Calculated properties

Al(C₂H₅)₂F* → Al(C₂H₅)₂* + F* on D0₂₃-ZrAl₃(110), Al-terminated
functional: harmonic transition-state theory on RPBE//rev-vdW-DF2
remark: a reactant or product has no intact minimum
lg(k_fwd/s⁻¹) at 200 °C: 8.4
lg(k_fwd/s⁻¹) at 300 °C: 9.2
lg(k_fwd/s⁻¹) at 400 °C: 9.7
log10 of the reaction probability per gas-surface collision at 300 °C: -3.5

shorted Pt(111)/w-Al₀.₆₇Sc₀.₃₃N(0001)/Au(111) stack, listed bottom/film/top, 8 cation planes thick, ordered alloy with zigzag chains of the rarer cation, fcc Pt and fcc Au strained to fit the film, abrupt single-domain model, polarized toward the top interface, at the interface that the polarization points toward
functional: r²SCAN+rVV10
remark: not checked against measurements
areal density of Al(film)–Au(electrode) contacts: 7.2 per nm²
minimum distance between Al in the film and Au in the electrode: 2.59 Å
average Al(film)–Au(electrode) contact distance: 2.63 Å
areal density of Sc(film)–Au(electrode) contacts: 10.9 per nm²
minimum distance between Sc in the film and Au in the electrode: 2.88 Å
average Sc(film)–Au(electrode) contact distance: 3.02 Å

tungsten diselenide, W primary knock-on atom (PKA), 2H, bonded to 6 Se, 150-atom periodic cell, 0 K, lattice optimised with r2SCAN+rVV10, four-index PKA direction [-0.32 1 -0.68 -0.47], 16° from the closest bond, path 0.7 Å from the Se atom lying 2.4 Å ahead, ER = 29.7 eV (single run)
functional: r²SCAN molecular dynamics
E_kin of the PKA at 94.43 fs: 3.71 eV
E_kin of the PKA at 142.3 fs: 1.89 eV
E_kin of the PKA at 209.8 fs: 0.71 eV
E_kin of the PKA at 318.81 fs: 0.07 eV
E_kin of the PKA at 469.8 fs: 0.23 eV
E_kin of the PKA at 709.74 fs: 0.06 eV

amorphous ZnSnO3, reaction Zn-O + H2 → Zn-H + H-O of one molecule with one Zn-O bond, at one 2.06 Å bond picked as typical, with the attacked Zn bonded to 5 O, and the leaving O to 2 Sn and 2 Zn at angles of 104°, 109° and 110° to the bond
functional: r²SCAN+rVV10
remark: not checked against measurements; a learned potential made the glass; the search is unsure in glasses with a metal
insertion energy of the intact molecule from the gas phase to a site beside the bond in the empty glass: 0.78 eV

hafnium oxide in Pca2₁, C_O–Y_Hf, charge -1, at a 4-fold site of O, C1 symmetry, local vibrational mode: the only one, an asymmetric Hf-C-Hf stretch
functional: HSE06 at r²SCAN's lattice
remark: its lab check passed, but had no case like this
ν_harm: 866 cm-1

5-atom iron cluster supported on clean CoSi₂(111) with Si-Co-Si trilayer termination, no chemical reaction with the support
functional: RPBE
remark: the same calculation in r2SCAN+rVV10 missed its lab check; the flat form isn't level
heaped or upright minus flat-lying energy difference: 1.68 eV

thermal TiSi₂ ALD (first pulse: Ti(N(CH₃)₂)4, second pulse: SiH₄, substrate: Si-terminated TiSi₂(111), Strukturbericht C54), doses: 10 Pa for 2 s then 100 Pa for 10 s, with 5 s purges
functional: a mean-field microkinetic model on optB88-vdW//rev-vdW-DF2 (worse than guessing on published processes)
remark: this model missed its lab check; growth from the precursor alone may be false; the model has no sink for the precursor's carbon, so any that stays limits growth; saturation is unsure, as dense layers rebuild the surface; no growth of TiSi2, with solid SiC favoured; that may be false, as this functional puts deposition too far uphill; the precursor alone deposits more if its residues can form a compound
net number of Si atoms deposited per unit area per cycle at 200 °C: 0.00 atoms/nm²
net number of Ti atoms deposited per unit area per cycle at 200 °C: 0.00 atoms/nm²
net number of Si atoms deposited per unit area per cycle at 300 °C: 0.00 atoms/nm²
net number of Si atoms deposited per unit area per cycle at 400 °C: 0.00 atoms/nm²
net number of Ti atoms deposited per unit area per cycle at 400 °C: 0.00 atoms/nm²

gallium nitride, In_Ga–Zn_Ga, μ_tot(q = 0) = 1 μB, μ_tot(q = -1) = 0 μB
functional: r2SCAN
remark: such values missed their lab check
full width at half maximum of the emission band at 0 K for electron capture at charge 0: 0.29 eV